[DFT (PBE)] yttrium scandium aluminum nitride YSc2AlN4 (space group Cm, no. 8) (remark: doubtful: the gap is so narrow that the bands may be inverted): average electron effective mass = 0.26 m_0
[DFT (r2SCAN)] RhPtCuAl intermetallic (space group F-43m, no. 216): calculated Eg = 0.00 eV
[PET-OMAD-S (machine-learned potential)] zirconium tungsten nitride ZrWN (space group P4/nmm, no. 129): enthalpy of formation = -0.32 eV atom⁻¹
[DFT (PBEsol)] MoRu (space group P-6m2): mean density of states in a window of roughly ±0.2 eV centred on EF = 0.893 states/eV per atom, ⟨vF⟩ = 5.106 10⁵ m/s
[DFT (PBEsol)] scandium indium nitride ScInN2 (space group P4/mmm, no. 123), uniaxially strained by +1% along [001] (remark: without LO-TO splitting): highest phonon wavenumber at q = 0 (without LO–TO splitting) = 489 cm^-1
[PET-MAD-S 1.6 (machine-learned potential)] In2Ga2P2SbAs (space group P1, no. 1): enthalpy of formation = -0.33 eV atom⁻¹
[DFT (r2SCAN)] tantalum tungsten carbide Ta3W2C5 (space group Immm, no. 71): mean density of states in a window of roughly ±0.2 eV centred on EF = 0.378 states/eV per atom
[SevenNet-l3i5 (machine-learned potential)] Cu4NH (space group P-43m, no. 215): mean atomic volume = 10.8 Å^3/atom